Calculated properties

- amorphous InGaZnO4 with 6.9 OH per nm², reaction O-H* + InCp → O-In* + CpH (first ligand exchange), 1.16 nm² cell: r²SCAN+rVV10 (remark: one patch of a glass that a learned potential made) zero-point vibrational energy (ZPVE) correction to the barrier from the adsorbed state -0.15 eV, ΔZPE‡ relative to the separated reactants -0.13 eV, ZPE correction to the reaction energy from separated reactants to separated products -0.02 eV
- H-covered Ge(110) with one adatom bound to each topmost Ge, etch step (*Ge)(*GeH)GeBr2 + HBr(g) → (*Ge)GeBr3 + *GeH2 (HBr breaking the Ge-Ge chain bond; once the site has reacted with 1 HBr), simulation box with 1.36 nm² in-plane area: r²SCAN+rVV10 (remark: other bonds change too) zero-point contribution to the activation barrier measured from the adsorbed reactant -0.08 eV, ZPE correction to E$_{TS}$ (referenced to the separated reactants) -0.04 eV, ZPE(product) − ZPE(separated reactants) 0.04 eV